Calculated properties

| Crystal | Space group | System | Method | Volume [Å³/atom] |
|---|---|---|---|---|
| LuAlO3 | R3c | - | DFT (PBEsol) | 10 |
| InSn3 | Fm-3m | -0.8% uniaxial strain along [111] | MACE-MPA-0 (machine-learned potential) | 27 |